Ga3Hf2 [#43], r²SCAN geometry, c < a < b setting by LAK + Boltzmann transport with a constant mean free path (remark: not checked against measurements) => Δρ⊥/ρ0 (orbital, averaged over three axes, Bλ = 100 T·nm) 1.4 %, Δρ⊥/ρ0 (orbital, averaged over three axes, Bλ = 1000 T·nm) 37 %, orbital contribution to the longitudinal magnetoresistance at Bλ = 100 T nm, averaged over x, y and z 0.51 %, orbital contribution to the longitudinal magnetoresistance at Bλ = 1000 T nm, averaged over x, y and z 14 %